## ThBPO3N2 (space group P2_1/c)
r2SCAN results
net magnetization: 0.0 μ_B/atom

## Li4AlB8 (space group I4/mmm)
r2SCAN results
net magnetization: 0.0 μ_B/atom

## Ni3OsAs4Se4 (space group P1)
OFR2 results
net magnetization: 0.0 μ_B/atom

## ReIr3Al5 (space group Cmmm)
r2SCAN results
net magnetization: 0.0 μ_B/atom

## MgNiPdIn (space group F-43m)
r2SCAN results
net magnetization: 0.0 μ_B/atom

## BaIrO2 (space group Cmcm)
r2SCAN results
remark: the magnetic order is undecided
net magnetization: 0.1 μ_B/atom

## Ca2AuSi3 (space group P6/mmm)
r2SCAN results
net magnetization: 0.0 μ_B/atom

## KSc2HfTaN5 (space group R3m)
r2SCAN results
net magnetization: 0.0 μ_B/atom

## tetragonal lutetium digermanate
r2SCAN results
net magnetization: 0.0 μ_B/atom

## NaBeN (space group P213)
r2SCAN results
net magnetization: 0.0 μ_B/atom

## Bi7Ni4AsO24 (space group P2/c)
HSE06 results
net magnetization: 0.0 μ_B/atom

## titanium disulphide (TiS2) (space group P-3m1)
r2SCAN results
net magnetization: 0.0 μ_B/atom

## NaPtGa2 (space group R-3m)
r2SCAN results
net magnetization: 0.0 μ_B/atom

## Sc4GeSe3 (space group I4/mmm)
r2SCAN+rVV10 results
net magnetization: 0.0 μ_B/atom

## Cd4S3Br2 (space group I-4m2)
r2SCAN+rVV10 results
net magnetization: 0.0 μ_B/atom

## ZnTaSi2N4 (space group P-6m2)
r2SCAN results
net magnetization: 0.0 μ_B/atom